Calculated properties

Within PBE, RhPd2 [C2/m] is found to have a minimum nearest-neighbour distance of 2.665 Å.